MgCu2GeTe3Se [Cm] (on the lattice of MgCu2SiTe3Se) was studied in r2SCAN0, where its computed smallest valence-to-conduction band gap at the same k-point equals 2.015 eV. RbNbS3 [Cmc2_1] was studied in r2SCAN-L, where its computed smallest valence-to-conduction band gap at the same k-point equals 0.243 eV. Within HSE, ordered Hg0.5Zn0.5Se [P3m1] is found to have a computed smallest valence-to-conduction band gap at the same k-point of 0.613 eV. Pb3SeO4I2 [Amm2] was studied in HSE, where its computed smallest valence-to-conduction band gap at the same k-point equals 2.596 eV and its harmonic average of the effective mass of holes over crystal directions equals 0.734 m_e.